| Formula | System | Method | Remark | Shift of the highest occupied level from its position in the polar Pca2_1 phase, using anion alignment [eV] | CBM position referenced to the CBM of the polar Pca21 phase, using anion alignment [eV] |
|---|---|---|---|---|---|
| monoclinic (P21/c) HfO2 with Sc on 3.12% of the cation sites and V on 3.12% of the cation sites | stress-free, one quasi-random Hf30ScVO64 cell | HSE06 on r²SCAN+rVV10 geometries | not checked against measurements | 0.03 | -0.10 |
| monoclinic (P21/c) ZrO2 with La on 6.25% of the cation sites, compensating vacancies on 1.56% of the O sites and uncompensated vacancies on 3.12% of the O sites | stress-free, one quasi-random Zr30La2O61 cell | HSE06 on r²SCAN+rVV10 geometries | not checked against measurements | -0.05 | 0.16 |
| tetragonal HfO<sub>2</sub>:Al,V (P42/nmc, 9.38% Al and 9.38% V relative to all cations) | cell and ions relaxed to zero stress, single Hf<sub>26</sub>Al<sub>3</sub>V<sub>3</sub>O<sub>64</sub> SQS cell | HSE06 on r²SCAN+rVV10 geometries | not checked against measurements; the tetragonal cell is distorted, and is tetragonal only on average | -0.07 | 0.41 |
| tetragonal ZrO<sub>2</sub>:Ge,Ce (P42/nmc, 3.12% Ge and 3.12% Ce relative to all cations) | cell and ions relaxed to zero stress, single Zr<sub>30</sub>GeCeO<sub>64</sub> SQS cell | HSE06 on r²SCAN+rVV10 geometries | not checked against measurements | -0.13 | 0.09 |
| monoclinic (P21/c) Hf0.5Zr0.5O2 with Al on 6.25% of the cation sites and F on 3.12% of the anion sites | stress-free, one quasi-random Hf15Zr15Al2O62F2 cell | HSE06 on r²SCAN+rVV10 geometries | not checked against measurements | 0.06 | -0.23 |
| (Y,Gd):HfO<sub>2</sub>, tetragonal P42/nmc, 6.25% Y plus 6.25% Gd cation-site substitution with compensating vacancies on 3.12% of O sites | cell and ions relaxed to zero stress, single Hf<sub>28</sub>Y<sub>2</sub>Gd<sub>2</sub>O<sub>62</sub> SQS cell | HSE06 on r²SCAN+rVV10 geometries | not checked against measurements; the tetragonal cell is distorted, and is tetragonal only on average; 4f levels left out | 0.00 | 0.71 |
| non-polar orthorhombic (Pbcn) HfO2 with Si on 6.25% of the cation sites and Ce on 6.25% of the cation sites | stress-free, one quasi-random Hf28Si2Ce2O64 cell | HSE06 on r²SCAN+rVV10 geometries | not checked against measurements | -0.07 | -0.36 |
| antipolar orthorhombic (Pbca) Hf0.5Zr0.5O2 with La on 6.25% of the cation sites, compensating vacancies on 1.56% of the O sites and uncompensated vacancies on 1.56% of the O sites | stress-free, one quasi-random Hf15Zr15La2O62 cell | HSE06 on r²SCAN+rVV10 geometries | not checked against measurements | 0.13 | 0.14 |
| antipolar Pbca phase of ZrO<sub>2</sub> with Ge and Ce substituted on 6.25% and 6.25% of the cation sites, respectively | cell and ions relaxed to zero stress, single Zr<sub>28</sub>Ge<sub>2</sub>Ce<sub>2</sub>O<sub>64</sub> SQS cell | HSE06 on r²SCAN+rVV10 geometries | not checked against measurements | 0.15 | -0.01 |
| monoclinic (P21/c) HfO2 with Sr on 6.25% of the cation sites and Nb on 12.5% of the cation sites | stress-free, one quasi-random Hf26Nb4Sr2O64 cell | HSE06 on r²SCAN+rVV10 geometries | not checked against measurements | -0.02 | -0.03 |
| monoclinic (P21/c) Hf0.5Zr0.5O2 with Al on 3.12% of the cation sites and H on 1.56% of the anion sites | stress-free, one quasi-random Zr16Hf15AlO63H cell | HSE06 on r²SCAN+rVV10 geometries | not checked against measurements | 0.10 | -0.24 |
| antipolar Pbca polymorph of Hf<sub>0.5</sub>Zr<sub>0.5</sub>O<sub>2</sub> containing 3.12% lanthanum in its cation sublattice and 1.56% hydrogen in its anion sublattice | cell and ions relaxed to zero stress, single Zr<sub>16</sub>Hf<sub>15</sub>LaO<sub>63</sub>H SQS cell | HSE06 on r²SCAN+rVV10 geometries | not checked against measurements | -0.05 | -0.18 |